## the reaction CHCN* → CH* + CN* on Al/Ru-terminated RuAl(110)
RPBE//rev-vdW-DF2 results
transition-state energy relative to the adsorbed reactant: 0.51 eV

## MoOCl3* → MoOCl2* + Cl* on Mo(110) precovered with 10.7 NH/nm², slab cell with a surface area of 1.12 nm²
optB88-vdW//rev-vdW-DF2 results
remark: the same calculation in rev-vdW-DF2 missed its lab check on clean surfaces' barriers; the layer rearranges into a higher form than its reference, and a lower one may exist; it may split as it lands
transition-state energy relative to the adsorbed reactant: 0.35 eV

## dissociation of adsorbed HCOOH into HCOO* and H* on Ir(111) bearing 1.9 hexafluoroacetylacetonate per nm², 1.61 nm² cell, hfac: hexafluoroacetylacetonate
r2SCAN+rVV10//rev-vdW-DF2 results
remark: the same calculation in rev-vdW-DF2 missed its lab check on clean surfaces' barriers
transition-state energy relative to the adsorbed reactant: 0.50 eV
reverse barrier height, E_b,rev, from products at infinite separation on the surface: 1.25 eV

## SiH4* → SiH3* + H* on I-precovered, Si-terminated NbSi2(10-12) (5.2 I/nm²), slab cell with a surface area of 1.53 nm²
RPBE//rev-vdW-DF2 results
remark: the layer rearranges into a higher form than its reference, and a lower one may exist; the surface itself rearranges; the reactant is unbound in this method, so this means little
transition-state energy relative to the adsorbed reactant: 0.23 eV